Within RS-DDH, F (space group R-3m, No. 166) (at 4.5 GPa) is found to have a calculated electronic band gap of 8.76 eV.
ordered Zr<sub>0.5</sub>Ti<sub>0.5</sub>S<sub>3</sub> (space group Pm, No. 6) was studied in HSE06+D3(BJ), where its lowest q = 0 optical phonon frequency ν<sub>opt</sub> (minus sign if imaginary) equals 84.94 1/cm.
Within HSE06, GaYH<sub>6</sub> (space group R-3m, No. 166) (-1% biaxial strain in the (0001) plane) is found to have an average volume per atom of 8.4 Å^3/atom.
Within TM, Al<sub>2</sub>AgPt<sub>2</sub>Zr<sub>3</sub>Mg (space group Amm2, No. 38) is found to have an electronic density of states near the Fermi level (within about 0.2 eV) of 0.405 states/eV per atom.
AlFeMn<sub>2</sub> (space group F-43m, No. 216) was studied in PBEsol (remark: doubtful), where its elastic stiffness c12 equals 145.6 GPa, its elastic stiffness c44 equals 121.7 GPa, its largest local spin magnetic moment μ<sub>spin</sub> equals 2.290 μB, its Voigt-Reuss-Hill Poisson ratio ν<sub>VRH</sub> equals 0.299, its aggregate compressional wave velocity V<sub>P</sub> equals 6.322 km s⁻¹ and its isotropic aggregate V<sub>S</sub> equals 3.384 km s⁻¹.
Within HSE06, BaB2SiTe6 (space group P1) is found to have an E<sub>f</sub> of -0.34 eV per atom.
Within PBEsol, Ru<sub>2</sub>MoV<sub>3</sub> (space group P4/mmm, No. 123) is found to have a bulk elastic modulus of 265 GPa.
CoZrGe (space group P4/nmm, No. 129) was studied in PBEsol+DMFT, where its maximum long-time d-shell magnetic moment in the paramagnetic phase equals 0.252 μB, its largest instantaneous d-electron local moment equals 1.431 μB and its quasiparticle mass renormalization equals 1.282.
Sn<sub>3</sub>Al<sub>3</sub>Sr<sub>2</sub>BaH<sub>3</sub> (space group R3, No. 146) was studied in MACE-MPA-0 (machine-learned potential), where its E<sub>f</sub> equals -0.47 eV per atom.
Within r²SCAN0, IrTeCl (space group P3m1, No. 156) is found to have a calculated lowest direct bandgap of 3.422 eV.
Within PBEsol, Cs2ZnF4 (space group I4/mmm) (remark: doubtful: two programs disagree under PBEsol) is found to have a directionally averaged hole effective mass (harmonic mean) of 4.655 m_0.
Within PBEsol on HSE06 bands + spin-orbit coupling, CdAs<sub>2</sub> (space group I4<sub>1</sub>22, No. 98) is found to have an orientation-averaged electron mobility at 300 K of 597.6 cm2/V·s, an electron mobility perpendicular to the c axis at 300 K of 482.7 cm2/V·s, a c-axis electron mobility μ<sub>n</sub> (300 K) of 827.4 cm2/V·s, a Tr(μ<sub>h</sub>)/3 at T = 300 K of 102.5 cm2/V·s, a μ<sub>h</sub> (⊥ c, 300 K) of 76.33 cm2/V·s and a hole mobility parallel to c at T = 300 K of 154.9 cm2/V·s. Measurements on it find an electron mobility of 400 cm²/(V s) (tetragonal, along c, 300 K), an electron mobility of 100 cm²/(V s) (tetragonal, along a, 300 K), an electron mobility of 400 cm²/(V s) (tetragonal, single crystal, 5e+14 carriers per cm³, along c, 297 K, Hall mobility, n-type, approximate) and a hole mobility of 100 cm²/(V s) (300 K).